Simulation summary

At the PBE level, the (110) surface of Cu2HgZn (Pmmm) (4.3 Å film) shows a D(E) averaged from about 0.2 eV below to about 0.2 eV above EF of 0.431 states/eV per atom.
At the r2SCAN level, the (11-20) ordered Hg0.5Zn0.5Se surface (P3m1) (4.1 Å thick film) shows an average nearest-neighbour interatomic distance of 2.429 Å, a geometric slab thickness excluding atomic radii of 2.716 Å and a minimum atomic pair distance r_min of 2.377 Å.
According to PBEsol, the (110) surface of ZrTiN2 (P4/mmm) (6.7 Å film) has a workfunction of 2.55 eV.
At the PBE level, a sheet of PtS2 shows an electron affinity χ of 4.58 eV.